Simulation summary

PET-OMat-S (machine-learned potential) predicts that intermetallic NiCuAl3 (space group P3m1) has an average volume per atom of 14.2 Å³ per atom.

PBE+U gives Ag4Cr3AlO8 (silver chromium aluminum oxide) (space group C2/m) an average volume per atom of 11.6 Å³ per atom.

PET-MAD-S 1.6 (machine-learned potential) gives Ir2AgCuAl12 (space group P3m1) (at 15 GPa) an average volume per atom of 14.3 Å³ per atom.

DFT-PBE gives ordered Ge0.5Si0.5O2 (space group C222_1) an average volume per atom of 16.0 Å³ per atom.